DFT results

formula, symmetry, case, theory, result, experiment
hexagonal Sc₄Mo₅C₉, P6̄m2, -, DFT-r2SCAN, shear elastic modulus 174 GPa; E-modulus 427 GPa, -
tetragonal BaCuPH, P4/nmm, -, r2SCAN+rVV10, minimum plasma energy over polarizations 0.59 eV; ratio of the second-largest to the largest principal plasma energy 1; solar absorptance of a flat surface 64 %; daylight transmittance at a film thickness of 10 nm 57 %; localised surface plasmon Q factor (−ε_1/ε_2) for 1064 nm light 0.87; reflectivity R(λ = 1064 nm) 64 %, -
tetragonal K₃Li₂Nb₅O₁₅, P4bm, -, DFT-r2SCAN, V/N 13.0 A^3/atom, -
orthorhombic ordered Mg₀.₅Cd₀.₅Sb, P2₁2₁2₁, "temperature: 300, bands: hse06, carriers: electrons, doping: 19", perturbation theory (r2SCAN), optical dielectric constant (AMSET input) 15.8, -
cubic La₄InS₃, Pm3̄m, -, DFT-r2SCAN, ρ(300 K) 23.1 micro-ohm cm, -
tetragonal HfTaN₂, P4/mmm, -, DFT-r2SCAN, "current spin polarization (I_maj − I_min)/(I_maj + I_min) 0.00 %; minimum plasma frequency over all directions 9.50 eV; maximum directional plasma frequency ω_p,max 9.90 eV; resistivity–MFP product 5.4 10⁻¹⁶ Ω m²; best-axis ρλ product 5.4 10⁻¹⁶ Ω m²; resistivity times electron mean free path along the axis where the product is largest 5.5 10⁻¹⁶ Ω m²", -
cubic Rh₂Zr₂O₇(211), Fd3̄m, -, DFT-r2SCAN, workfunction 4.98 eV, -
Bi2Te3, R-3m, -, HSE06+D3, calculated minimum direct band gap 0.63 eV; ρ_calc 8.21 g/cm^3; E_hull (compound itself excluded from the hull) -64 meV atom⁻¹, "smallest direct gap 0.18 eV, density 7.73 g/cm³ (298 K)"